Computed values

When an In atom (bonded to 6 O; 3.39 Å from the defect) at an O vacancy holding one H (charge +1; as H on metal; the missing O was bonded to 2 Ga and 1 Zn; nearest metals Ga at 1.8 Å, Zn at 2.0 Å, Ga at 2.8 Å, In at 2.9 Å and In at 3.4 Å) in InGaZnO4 in the amorphous state is calculated with r²SCAN (remark: such values missed their lab check, which had only other elements; a learned potential made the glass; includes a lasting rearrangement of the glass), the quadrupole coupling C_Q of ¹¹⁵In is -331 MHz and the field-gradient asymmetry η is 0.79.